[r2SCAN meta-GGA] GaAgGeS₄ (P1): formation energy = -0.52 eV/atom
[r2SCAN meta-GGA] AlCaSi₂ (P-3m1): formation energy = -0.36 eV/atom